Computed values

trigonal Al<sub>3</sub>Cu<sub>2</sub> in P-3m1, atomic site-swapping disorder, LRO parameter 0.00, ordered = 1, random = 0 by DFT-PBEsol (remark: the lattice partly rebuilt itself on relaxing; a cell changed shape, which a film might not allow; not fully relaxed) => DOS at E<sub>F</sub> 0.31 states/(eV atom), energy per atom relative to the perfect crystal 0.119 eV/atom
cubic tungsten in Im-3m, zirconium atoms randomly occupying tungsten lattice sites, N<sub>defects</sub>/N<sub>sites</sub> = 12.0/100 by r²SCAN on PBEsol geometries => DOS at E<sub>F</sub> 0.38 states/(eV atom)
trigonal ditantalum nitride in P-3m1, freestanding (01-11) thin film (t = 0.47 nm), atomic layers: 6, termination: Ta on N (both surfaces), as-cut outer layer spacing: 0.18 Å by PBEsol on rescaled r²SCAN geometries => DOS at E<sub>F</sub> 0.581 states/(eV atom)
Ru2Al3 in I4/mmm, free-standing 0.71 nm thick (001) film, 5 atomic layers, both faces Al-terminated and cut 1.26 Å above the next Ru layer by RPBE on rescaled r²SCAN geometries => DOS at E<sub>F</sub> 0.192 states/(eV atom)